Computed values

PBE+D3(BJ) gives monoclinic MoReS2Se2 (Cm, monoclinic) a unit-cell edge length a of 12.48 Å, a unit cell dimension b of 3.167 Å, a c lattice constant of 5.550 Å, a theoretical density of 7.723 g/cc, a mean nearest-neighbor separation of 2.426 Å and a β (conventional cell) of 98.68 deg.
PBE+D3(BJ) gives trigonal Se (P3121, trigonal) (at a (0001) biaxial strain of -0.8%) a theoretical energy of the lowest unoccupied state relative to the highest occupied state of 0.166 eV.
DFT (PBE) predicts that hexagonal RuNiAl6 (11-20) (P-6m2, hexagonal) (t_film = 8.4 Å) has a near-Fermi-level density of states (DOS, window half-width ≈ 0.2 eV) of 0.337 states/eV per atom.
r2SCAN meta-GGA gives F substituting for O in Hf3O (R-3c) (1 in 8) a ΔE_sub of 2.22 eV.
DFT (PBEsol) predicts that the C_N defect (site 3 of 8) in monoclinic Ga3V3N8 (Pm, monoclinic) (site fraction 1/16) has a ΔE_sub of 3.43 eV.
MACE-MPA-0 (machine-learned potential) predicts that FeCo2Ni (P4/mmm) has an elastic constant C44 of 118.2 GPa and a νH of 0.303.
DFT (PBE) predicts that trigonal HfNbAlC (10-10) (P-3m1, trigonal) (t_film = 5.5 Å) has a mean nearest-neighbor separation of 2.318 Å, a film thickness t from the outermost nuclear positions of 5.588 Å and a shortest interatomic contact of 2.127 Å.
r2SCAN meta-GGA predicts that the Ga_Si defect (next to 3 Co, 1 Ni and 1 Si) in monoclinic HfCoNiSi2 (C2/m, monoclinic) (site fraction 1/12) has a unit-cell edge length a of 10.37 Å, a unit cell dimension b of 3.705 Å, a c lattice constant of 7.411 Å, a mean distance between the dopant and its 5 nearest neighbours of 2.319 Å and a relative change in mean atomic volume of 0.730 %.
DFT (PBEsol) predicts that orthorhombic ordered Sn0.5Ge0.5 (Fmmm, orthorhombic) has a near-Fermi-level density of states (DOS, window half-width ≈ 0.2 eV) of 0.383 states/eV per atom and an average vF of 9.089 10⁵ m/s.
DFT (PBE) gives the Al_Zn defect in beta-brass (CuZn) (Pm-3m, cubic) (site fraction 1/16) a near-Fermi-level density of states (DOS, window half-width ≈ 0.4 eV) of 0.256 states/eV per atom.
DFT (PBE) predicts that the V_Si^{0} defect (next to 1 Ge and 3 Sn) in trigonal ordered Sn0.125Ge0.625Si0.25 (P3m1, trigonal) (periodic cell with 32 atoms) has a mean radial shift ⟨Δr⟩ of the defect's first neighbours (negative if inward) of -0.216 Å and a largest atomic shift in the host crystal of 0.301 Å.
DFT (PBEsol) gives monoclinic CdHgZnTe3 (010) (Cm, monoclinic) (t_film = 9.2 Å) (remark: doubtful: it includes the strain energy of another functional's geometry) a surface energy of 0.24 J/m^2.
DFT (PBEsol) gives the (001) surface of rutile HfO2 (P42/mnm) (11.2 Å film) a conduction band minimum below the vacuum level of 2.01 eV. Experimentally, HfO2 (phase not stated) has an electron affinity of 2.7 eV.
HSE06@PBE predicts that a 2D form of monoclinic Hf3S4Se2 (C2/m, monoclinic) (1L) has a theoretical energy band gap of 1.62 eV.
PET-OMat-S (machine-learned potential) predicts that rhombohedral CoNiGe2Si2 (11-20) (R-3m, rhombohedral) (t_film = 5.8 Å) has a surface energy of 1.19 J/m^2.
DFT (PBE) gives orthorhombic ReCoP (010) (Pnma, orthorhombic) (t_film = 5.7 Å) a theoretical energy band gap of 0.00 eV.
DFT (PBEsol) predicts that monoclinic AlGaO3 (100) (t_film = 17.7 Å) has a conduction band minimum below the vacuum level of 3.94 eV.
SevenNet-l3i5 (machine-learned potential) predicts that tetragonal SrNi2Ge2 (100) (I4/mmm, tetragonal) (t_film = 6.2 Å) has a surface energy of 0.75 J/m^2.
DFT (PBEsol) predicts that the Bi_Hf defect in tetragonal HfNbO4 (P-4m2, tetragonal) (site fraction 1/4) has a mean distance between the dopant and its 4 nearest neighbours of 2.410 Å and a relative change in mean atomic volume of 9.059 %.
DFT (PBE) predicts that the (100) surface of InAlO3 (C2/m) (18.9 Å film) has a conduction band minimum below the vacuum level of 4.11 eV.
DFT (PBEsol) gives trigonal In6As3SbP2 (P31m, trigonal) (remark: doubtful) a Debye temperature from elastic wave velocities of 227.2 K.
DFT (PBE) predicts that half-Heusler MgPtSb (110) (t_film = 11.2 Å) has a surface energy of 0.84 J/m^2.
PET-OMat-S (machine-learned potential) gives a neutral N vacancy (next to 1 Hf and 5 Ti) in HfTi2N3 (I4/mmm) (30-atom cell, from the pure elements) an E_form of 3.09 eV.
DFT (PBEsol) gives orthorhombic Ag2Cd (110) (Immm, orthorhombic) (t_film = 9.8 Å) a theoretical energy band gap of 0.00 eV.